Simulation summary

formula; space group; case; method; remark; substitution energy [eV]
ZrVN2; I41/amd; Cr substituting for V, 1 in 8; MACE-MPA-0 (machine-learned potential); not the ground state; 0.86
GeCu2O4; #15; F substitutional on O, sublattice concentration 1/16; DFT-PBEsol; doubtful: it relaxed to a cell whose proportions differ from the given one's by over 8%; -0.67
Sc2CuSe4; I41/amd; Br substituting for Se, 1 in 16; DFT (LDA); doubtful: it includes the strain energy of another functional's geometry; -1.52
Ti2Hf3Se9Te; #156; Nb substitutional on Hf (site 1 of 3), sublattice concentration 1/9; PET-OMat-S (machine-learned potential); doubtful: it includes the strain energy of another functional's geometry; 1.88
Zn3S2Te; #160; Mg substitutional on Zn (next to 3 S and 1 Te), sublattice concentration 1/12; hybrid DFT (HSE06); doubtful: it includes the strain energy of another functional's geometry; -1.23
Cu8YMg3; #8; Ag substitutional on Cu (site 1 of 4), sublattice concentration 1/24; DFT (LDA); doubtful: it includes the strain energy of another functional's geometry; 0.23
Sn2TiZrS8; #10; P substitutional on S (next to 2 Sn and 1 Ti), sublattice concentration 1/16; vdW-DF; doubtful: it includes the strain energy of another functional's geometry; 2.06
AlAg6Mg5; #12; Sn substitutional on Mg (site 3 of 3), sublattice concentration 1/10; DFT (LDA); doubtful: it includes the strain energy of another functional's geometry; 0.69
Sc2YN3; #59; Hf substitutional on Sc (site 1 of 2), sublattice concentration 1/8; DFT (r2SCAN); doubtful; -0.35
Al2Ti; #141; Ag substitutional on Ti, sublattice concentration 1/8; DFT-PBEsol; -; 1.55
chalcopyrite AgAlS2; I-42d; Sn substituting for Ag, 1 in 8; DFT-PBEsol; -; 2.05
TaMo8; I4/mmm; W substituting for Mo (next to 6 Mo and 2 Ta), 1 in 24; DFT-PBEsol; -; 0.03
hexagonal Ti5Si3; -; In substitutional on Ti (15-fold site), sublattice concentration 1/20; PET-MAD-S 1.6 (machine-learned potential); -; 1.77
RhLiNa2H6; #225; Pb substitutional on Li, sublattice concentration 1/4; DFT (r2SCAN); doubtful; 3.82
ZrY3As4; #65; Bi substitutional on As (next to 4 Y and 2 Zr), sublattice concentration 1/16; DFT-PBEsol; -; 1.74
CoTa2; #140; As substitutional on Co, sublattice concentration 1/8; DFT-PBEsol; -; -0.75
A15 Cr3Si; -; Nb substitutional on Si, sublattice concentration 1/8; hybrid DFT (HSE06); -; 3.31
Ga4Co2RuY; #166; Sn substitutional on Ga (13-fold site), sublattice concentration 1/16; DFT (r2SCAN); -; 0.88
Pd5Cu2Sb; Fmmm; Bi substituting for Sb, 1 in 4; r2SCAN+SOC; doubtful: it includes the strain energy of another functional's geometry; 1.01
Zn3Cu2Pt; #164; Mg substitutional on Zn (next to 7 Cu, 1 Pt and 6 Zn), sublattice concentration 1/18; DFT (r2SCAN); -; -0.11
inverse Heusler CoFe2Ge; -; Ru substitutional on Fe (next to 4 Co and 4 Fe), sublattice concentration 1/16; DFT (r2SCAN); -; 0.82
Zn2CaSi2; #139; As substitutional on Si, sublattice concentration 1/10; r2SCAN+SOC; doubtful: it includes the strain energy of another functional's geometry; -0.04
Pd2Li; #227; Ag substitutional on Li, sublattice concentration 1/8; PET-OMat-S (machine-learned potential); -; 0.87
Zn2VO4; Imma; Li substituting for Zn (4-fold site), 1 in 8; hybrid DFT (HSE06); -; 0.27
CaSi2O5; P-1; Sb substituting for Si (site 5 of 5), 1 in 8; r2SCAN+D3(BJ); -; 7.35
ScSrPO; #26; Cl substitutional on O, sublattice concentration 1/8; r2SCAN+D3(BJ); -; 3.51
Sc6SnSe5; C2/m; Ta substituting for Sc (site 1 of 2), 1 in 24; r2SCAN+rVV10; doubtful: it includes the strain energy of another functional's geometry; 3.83
InMn4Hf; #216; Zr substitutional on Hf, sublattice concentration 1/4; DFT (r2SCAN); -; -0.25
In2BaO4; #141; P substitutional on O, sublattice concentration 1/16; SevenNet-0+D3(BJ) (machine-learned potential); -; 3.71
SnSb2Te4; #166; Hg substitutional on Sb, sublattice concentration 1/8; DFT (LDA); doubtful: it includes the strain energy of another functional's geometry; 0.22
Ga5MoSc2; #107; Zr substitutional on Sc, sublattice concentration 1/8; DFT-PBEsol; -; 0.20
CoScCa3O6; #167; Ir substitutional on Co, sublattice concentration 1/4; DFT (LDA); doubtful: it includes the strain energy of another functional's geometry; 1.73